DFT results

trigonal La₂ScP₃ (P3̄m1) by DFT (r2SCAN) -> L* (CIELAB colour) 66, redness (a*) 1, CIELAB b* (+ yellow, − blue) 0.00, C*ab 1